Crystal	Case	Functional	Si effective coordination number	Average first-shell bond length of Si [Å]	Zr effective coordination number	Average first-shell bond length of Zr [Å]	O effective coordination number	Average first-shell bond length of O [Å]
antipolar Pbca phase of ZrO2 with 6.25% Si substitution on the cation sublattice	εxx = εyy = -2% referred to the polar phase's (001) plane, this phase's own lowest-energy orientation, one SQS realization, Zr30Si2O64	r²SCAN+rVV10	4.7	1.757	6.7	2.138	3.2	2.091